First-principles data

formula	symmetry	theory	remark	formation energy from the elements [eV/atom]
Ge5Se3S3	Cm, no. 8	r²SCAN	doubtful: it includes the strain energy of another functional's geometry	-0.15
Tl4Ga4S6TeSe	Cm, no. 8	GGA-PBEsol	-	-0.33